Compound & Space group & Functional & Static dielectric constant κ & lab value \\
\hline
cubic perovskite cesium calcium chloride & Pm-3m, #221 & r2SCAN & 8.9 & - \\
TaNbO3Cl4 & P1 & r²SCAN+D4 & 30.3 & - \\
Ag2Cs3LiTe3 & Cmcm, #63 & r²SCAN+rVV10 & 8.0 & - \\
FHfLuO3 & P21, #4 & r2SCAN & 15.4 & - \\
InSnBr3 & R3c & r²SCAN+rVV10 & 26.7 & - \\
MoO12Ti3Y2 & P-1, #2 & r2SCAN & 22.5 & - \\
hexagonal yttrium oxysulfide & - & r2SCAN & 13.2 & static permittivity 18 (approximate value) \\
La3O4Br & R-3m & r2SCAN & 14.6 & - \\
Cu2GeS3 & Cmc21 & r2SCAN & 12.4 & - \\
lithium metathiogermanate (Li2GeS3) & C2/m, #12 & r2SCAN & 24.3 & - \\
LiBeP & P63/mmc & HSE06 & 17.9 & - \\
Li3N4NaZr2 & P3m1, #156 & r2SCAN & 35.8 & - \\
scheelite SrWO4 & I41/a & r2SCAN & 8.7 & static permittivity 7.9 (ceramic, microwave frequency) \\
Be2Cl6Mg & C2/m, #12 & r²SCAN+rVV10 & 4.8 & - \\
CNO3Ta & P21, #4 & r2SCAN & 16.5 & - \\
GeNa5O12P3 & R32, #155 & r2SCAN & 11.9 & - \\